Calculated properties

formula & case & theory & remark & q$_{max}$ (stable charge states) [e] \\
\hline
C-type Sc$_{2}$O$_{3}$ & F$_{i}$ & DFT-HSE06 & a lower state may be missing; the guest may have taken a host atom's site; this method missed its lab check & 3 \\